Simulation summary

| Formula | Space group | System | Functional | Remark | Result |
|---|---|---|---|---|---|
| SnHf8 (100) | I4/mmm, no. 139 | 9.5-Å-thick slab | PET-OMat-S (machine-learned potential) | - | γ_surf 1.9 J/m2 |
| CoSn4 | Ccce | (110) surface, 8.2 Å film | HSEsol | - | DOS within ~0.2 eV of EF 0.415 states/eV per atom |
| SiP2 | - | Se substituting for P (site 2 of 4) in a sheet, 1 in 32 | PBEsol+D3 | - | calculated width of the largest electronic gap close to EF 1.246 eV; calculated occupied-unoccupied gap 0.000 eV |
| In4AlP2As3 | Imm2 | neutral In-on-As antisite (site 3 of 3), 30-atom cell, from the pure elements | MACE-MPA-0 (machine-learned potential) | - | E_form 2.0 eV |
| SrNiSi2 | R-3m | - | DFT (PBEsol) | - | E_form -0.6 eV atom⁻¹ |
| Al3Co3Si | R-3m, no. 166 | substitutional Bi impurity at the Si site (Bi_Si), 1 of 4 replaced | DFT-LDA | doubtful | total spin magnetic moment of the cell 0.062 Bohr magnetons |
| Ga3NiRh2Hf3 | P31m, no. 157 | neutral Rh vacancy defect (Vac_Rh), supercell of 27 atoms | DFT (PBEsol) | - | DOS within ~0.4 eV of EF 0.544 states/eV per atom |
| PtTa2 | I4/mcm, no. 140 | substitutional Hf impurity at the Ta site (Hf_Ta), 1 of 16 replaced | r2SCAN meta-GGA | - | DOS within ~0.4 eV of EF 0.711 states/eV per atom |
| Al3GaAsSb3 (11-20) | P3m1, no. 156 | 6.4-Å-thick slab | sX-LDA | - | calculated Eg 0.9 eV |
| Ga2Ir2La (100) | P4/nmm, no. 129 | 4.3-Å-thick slab | BLYP | - | work function φ 3.1 eV |
| Zr2FeNi9 | P4/mmm | - | r2SCAN+rVV10 | - | DOS within ~0.4 eV of EF 0.351 states/eV per atom; DOS spin polarization near EF -47.36 %; largest on-site spin moment 3.352 Bohr magnetons |
| Cu3Nb2O8 | P-1 | (010) surface, 9.6 Å film | DFT (PBEsol) | not the ground state; doubtful | ionization potential (IP) 3.4 eV |
| CsAuC2 | P4/mmm | (110) surface, 16.7 Å film | HSEsol | - | electron affinity χ 2.5 eV |
| Ti2ScBa3O9 | P-3m1, no. 164 | - | rMS-RPBEl | - | magnetic moment per atom 0.0 μB/atom |
| ZrTiCSe | P-6m2 | neutral N interstitial, 32-atom cell | r2SCAN meta-GGA | - | maximum host-atom displacement 0.240 Å |
| CdPb2Se3 (10-10) | P-3m1, no. 164 | 7.3-Å-thick slab | HSE12 | - | calculated Eg 1.7 eV |
| PdSr2O4 (010) | Pbam, no. 55 | 4.9-Å-thick slab | HISS+SOC | - | electron affinity χ 2.3 eV |
| La2InGa | P4/mmm | (110) surface, 10.7 Å film | HSE06 hybrid DFT | doubtful: it includes the strain energy of another functional's geometry | γ_surf 0.9 J/m2 |
| V3Sc2O8 (100) | C2/m, no. 12 | 14.9-Å-thick slab | r2SCAN+rVV10 | - | magnetic moment per atom 0.4 μB/atom |
| TaSc2Ba3O9 | P-3m1, no. 164 | neutral Sc vacancy defect (Vac_Sc), vs. pure elements, 30 atoms/cell | r2SCAN meta-GGA | - | E_form 15.6 eV |
| GaIn5N4Sb2 | Cm, no. 8 | - | HSE06 hybrid DFT | - | E_form 0.2 eV atom⁻¹ |
| NbRhSe2Te2 | Pm, no. 6 | substitutional Cl impurity at the Se site (Cl_Se) (next to 2 Nb and 1 Rh), 1 of 8 replaced | r2SCAN meta-GGA | doubtful: it includes the strain energy of another functional's geometry | energy of substitution -0.1 eV |
| Ga4InP4As | R3m, no. 160 | - | HSE06 hybrid DFT | - | atomic volume 22 A^3/atom |
| ZrSc2N3 | - | (001) thin film, ~10 Å thick ({110} of the parent cubic lattice), outermost Sc replaced by Al | r2SCAN meta-GGA | - | DOS within ~0.2 eV of EF 0.347 states/eV per atom |
| Ga2InY5 | I4/mcm, no. 140 | neutral Y vacancy defect (Vac_Y) (4-fold site), supercell of 32 atoms | r2SCAN meta-GGA | - | DOS within ~0.4 eV of EF 0.778 states/eV per atom |
| Zn4Pd5Pt4 | - | (110) thin film, thickness ≈ 14 Å, indices referred to the ordered cell | r2SCAN meta-GGA | - | DOS within ~0.2 eV of EF 0.551 states/eV per atom |
| Ti2NiAu | P4mm | Cu substituting for Ni, 1 in 8 | DFT (PBEsol) | - | energy of substitution 0.2 eV |
| Ga2In2TeSe2S | Pm, no. 6 | - | r2SCANh | - | calculated Eg 1.4 eV |
| LaMg5Ba4 (110) | P4/mmm, no. 123 | 8.9-Å-thick slab | SevenNet-0 (machine-learned potential) | - | γ_surf 0.2 J/m2 |
| Mg8Rh2Au | C2/m | (001) surface, 18.5 Å film | DFT-LDA | - | DOS within ~0.2 eV of EF 0.425 states/eV per atom |
| L12 Pt3Mn | Pm-3m, no. 221 | substitutional Ta impurity at the Mn site (Ta_Mn), 1 of 8 replaced | DFT (PBEsol) | - | cell length a 3.883 Å; ⟨dNN⟩ (dopant site, 12-fold coordination) 2.746 Å; relative change in volume per atom 0.860 % |
| In2AuNi (11-20) | P-3m1, no. 164 | 8.3-Å-thick slab | AM05 | - | DOS within ~0.2 eV of EF 0.434 states/eV per atom |